At the r2SCAN level, an O vacancy with 2 added H near the a-HfO$_{2}$/a-SiO$_{2}$ interface (model 2) (0.3 angstroms inside the HfO$_{2}$ (amorphous) from interface 1) (remark: one site in one model; a lower structure may be missing; the passivant doesn't stay bonded at the defect; includes a wider rearrangement of the stack; an unsure charge correction; not checked against measurements) shows a binding energy against dissociation into 2 free H atoms (positive = bound), at E$_{F}$ = E$_{V}$ of amorphous HfO$_{2}$ of 8.68 eV.